Simulation summary

InB3N4 (space group Cm)
functional: MS1
remark: doubtful
hole mass (harmonic mean over directions): 0.702 m_e

MgScTi (space group P4/nmm, tetragonal)
functional: HSE
volume: 21.2 Å³/atom